Crystal	System	Theory	Remark	Reaction energy at infinite separation of the adsorbed species [eV]
surface reaction Zn(C2H5)(ads) + H(ads) → Zn(ads) + C2H6(ads) on Ir(111)	-	RPBE//rev-vdW-DF2	this method puts whole depositions too far uphill	0.07
splitting of chemisorbed BH into boron and hydrogen adatoms on Mo(110) pre-covered by boron at 23.2 atoms/nm²	1.12 nm² surface supercell	RPBE//rev-vdW-DF2	not checked against measurements	-0.41
CH2C(CH)CH2* + O* → CH2C(C)CH2* + OH* step on the (10-11) surface of Ru	-	optB88-vdW//rev-vdW-DF2	not checked against measurements	0.09
the reaction C2H4* → 2 CH2* on Al-terminated Al3Ti(110)	-	optB88-vdW//rev-vdW-DF2	not checked against measurements	-0.28